1. CuPdNi2N [P4/mmm]: r2SCAN volume 11 Å³/atom